gaseous LaF3 was studied in PBE0-D3(BJ), where its La-F internuclear separation (center-ligand) equals 2.101 angstrom, its IAO atomic charge at the La center equals 1.55 e and its atoms-in-molecules (AIM) charge of the central La atom equals 2.28 e. gaseous LaF3⁻ (doublet, anion of: lanthanum trifluoride) was studied in ωB97X-D3(BJ), where its distance between the central La atom and a coordinating F atom equals 2.202 angstrom and its F–La–F angle equals 109 degrees.